DFT results

crystal & symmetry & system & method & remark & result \\
\hline
MgHfCuZn & F-43m & (110) surface, 4.5 Å film & HISS & - & DOS within ~0.2 eV of E$_{F}$ 0.434 states/eV per atom \\
orthorhombic Ta$_{2}$Zn$_{3}$Al$_{3}$ & Pmmm, #47 & Zn-site Ag (Ag$_{Zn}$) (next to 4 Al, 4 Ta and 4 Zn), substitution level 1/12 & DFT (PBEsol) & - & DOS within ~0.4 eV of E$_{F}$ 0.314 states/eV per atom \\
rhombohedral KScSe$_{2}$(11$\bar{2}$0) & R3m, #160 & 17.7-Å-thick slab & hybrid DFT (HSE06) & - & ionisation energy 4.8 eV \\
PbZnTe2 & R3m & sheet, 1 layer & DFT (LDA) & doubtful: it includes the strain energy of another functional's geometry & ΔE$_{f}$ -0.1 eV atom⁻¹ \\
cubic La$_{2}$O$_{3}$ & Ia$\bar{3}$, #206 & neutral La vacancy (V$_{La}$) (site 1 of 2), 40 atoms per supercell & DFT (PBEsol) & - & total magnetization of the cell 3.001 μ_B; maximum local spin moment 0.194 μ_B \\
cubic Au$_{3}$Cu & Pm$\bar{3}$m, #221 & Au-site Sb (Sb$_{Au}$), substitution level 1/24 & DFT (r2SCAN) & doubtful & DOS within ~0.4 eV of E$_{F}$ 0.308 states/eV per atom \\
orthorhombic ordered Hf$_{0.5}$Zr$_{0.375}$Ti$_{0.125}$ & Pmn2$_{1}$, #31 & Zr-site Nb (Nb$_{Zr}$) (site 1 of 2), substitution level 1/12 & PET-MAD-S 1.6 (machine-learned potential) & - & substitution energy E$_{sub}$ 0.4 eV \\
monoclinic MnIrCl$_{6}$ & C2, #5 & freestanding sheet, 1L & r2SCAN+rVV10 & - & cleavage energy 0.2 J/m² \\